Calculated properties

Zn4S3Te (space group I-42m) by MACE-MPA-0+D3(BJ) (machine-learned potential) -> second-order elastic constant C44 40.70 GPa, largest normal-mode wavenumber at the simulation cell's Brillouin-zone center 298.4 1/cm, Voigt-Reuss-Hill Poisson ratio ν_VRH 0.326, longitudinal sound speed in the polycrystalline material 4.719 km/s, polycrystalline shear wave velocity 2.400 km/s, elastic Debye temperature θD 287.9 K
Co5Zr (space group F-43m, cubic) by hybrid DFT (HSE06) -> magnetization M 1.34 Bohr magnetons per atom
K6OSI2 (space group Fm-3m) by hybrid DFT (HSE06) -> density ρ 2.471 g/cc, mean nearest-neighbour (NN) spacing 2.944 Å, a-axis lattice constant 11.30 Å, average first-shell bond length around the K site 2.632 Å
HgZn4Te5 (space group R3m), +1.5% uniaxial strain along [1-100] by hybrid DFT (HSE06) (remark: without LO-TO splitting) -> maximum zone-center phonon frequency (no LO-TO splitting) 194 1/cm
RhTa5 (space group Cmmm, orthorhombic) by hybrid DFT (HSE06) -> computed E_gap 0.00 eV
C3Si2Sn5 (space group Cm, monoclinic) by hybrid DFT (HSE06) -> electronic DOS in a window of about ±0.2 eV centered on the Fermi energy 0.085 states/eV per atom
Li2H4O2BrI (space group Pmm2), +1% uniaxial strain along [001] by DFT (LDA) (remark: without LO-TO splitting) -> maximum zone-center phonon frequency (no LO-TO splitting) 3317 1/cm
CMn2 (space group I4/mcm, tetragonal) by DFT (PBEsol) -> electronic DOS in a window of about ±0.4 eV centered on the Fermi energy 1.066 states/eV per atom, spin polarisation in the vicinity of the Fermi level 0.04 %, maximum spin magnetic moment on a single atom 0.272 Bohr magnetons
In2NP (space group P3m1) by BEEF-vdW -> formation energy from the elements 0.11 eV atom⁻¹
Ni5SiAs (space group P4/mmm) by SevenNet-l3i5 (machine-learned potential) -> K0 172 GPa
CuSiY (space group P-62m, hexagonal) by DFT (r2SCAN) (remark: doubtful) -> ρ(300 K) 56.1 micro-ohm cm
BaCl4Sr (space group P4/mmm, tetragonal) by DFT (PBEsol) -> average lattice thermal conductivity at room temperature 2.024 W m-1 K-1, κ_lat ⊥ c at room temperature 2.121 W m-1 K-1, c-axis lattice thermal conductivity at room temperature 1.829 W m-1 K-1, average lattice thermal conductivity of the isotopically pure crystal at room temperature 2.038 W m-1 K-1
LaO6TaZr (space group P-31c, trigonal), constrained to the LaTiTaO6 lattice by GW (G0W0 from r2SCAN) -> computed smallest valence-to-conduction band gap at the same k-point 6.359 eV
As4Ca3Cu2Mg2 (space group P-3m1, trigonal) by DFT (PBEsol) -> Hill shear modulus 43.38 GPa, Young's modulus (Voigt–Reuss–Hill average) 105.6 GPa, second-order elastic constant C11 141.3 GPa, second-order elastic constant C12 44.31 GPa, second-order elastic constant C13 30.12 GPa
Al3InO8Zn2 (space group R-3m, rhombohedral) by SevenNet-0 (machine-learned potential) -> Hill shear modulus 75.90 GPa, Young's modulus (Voigt–Reuss–Hill average) 197.9 GPa, largest normal-mode wavenumber at the simulation cell's Brillouin-zone center 665.6 1/cm, ΔH_mix relative to ZnAl2O4 (Fd-3m) and ZnIn2O4 (Fd-3m) 52.16 meV atom⁻¹, Voigt-Reuss-Hill Poisson ratio ν_VRH 0.304, longitudinal sound speed in the polycrystalline material 7.286 km/s
BaF2Mg (space group R-3m, rhombohedral) by PET-MAD-S 1.6 (machine-learned potential) -> formation energy from the elements -2.87 eV atom⁻¹
Cl6CsHfRb (space group F-43m, cubic) by MACE-MPA-0 (machine-learned potential) -> K0 9 GPa
barium metatantalate (space group P4/mmm, tetragonal) by hybrid DFT (HSE06) -> computed E_gap 3.60 eV; vs lab value: BaTa2O6 (orthorhombic): band gap 4.1 eV
zinc-blende ZnS, (111) plane strained biaxially by -0.5% by PBEsol on HSE06 bands with spin–orbit coupling -> isotropic average of the electron mobility at room temperature 456.3 cm²/Vs, directionally averaged electron mobility in the plane of the applied strain at room temperature 452.5 cm²/Vs, out-of-plane electron mobility at room temperature under in-plane strain 463.8 cm²/Vs, p-type carrier mobility at room temperature (orientational average) 47.88 cm²/Vs, ⟨μh⟩ in the strained plane (300 K) 56.51 cm²/Vs, component of the hole mobility tensor normal to the strained plane at room temperature 30.60 cm²/Vs; vs lab value: unstrained ZnS (zincblende, F-43m): electron mobility 0.014 m²/(V s) (293 K); unstrained ZnS (β, zincblende, F-43m): hole mobility 10 cm²/(V s)
AsSTe (space group C2/m, monoclinic) by PET-OMAD-S (machine-learned potential) (remark: doubtful: it relaxed to a cell whose proportions differ from the given one's by over 8%) -> formation energy from the elements -0.07 eV atom⁻¹
ClI3MgRb2 (space group Immm, orthorhombic) by DFT (PBEsol) (remark: doubtful: the cell and its end members may not have kept one structure) -> ΔH_mix relative to Rb2MgI4 (I4/mmm) and Rb2MgCl4 (I4/mmm) -9.401 meV atom⁻¹
Cd2Hg2MgSe5 (space group I-4m2, tetragonal), uniaxial [110] strain of -3.6% by hybrid DFT (HSE06) -> volume per atom 28.4 A^3/atom
ZrTaV2Ge2 (space group P4mm) by optB86b-vdW (remark: doubtful: it includes the strain energy of another functional's geometry) -> formation energy from the elements -0.55 eV atom⁻¹
MAX-phase AlNTi2 by WC -> electronic DOS in a window of about ±0.2 eV centered on the Fermi energy 0.468 states/eV per atom